PBEsol run on CsYTeSe [R3m], on the lattice of CsAcTeSe (remark: without LO-TO splitting) finished: highest phonon wavenumber at q = 0 (without LO–TO splitting) = 156 cm-1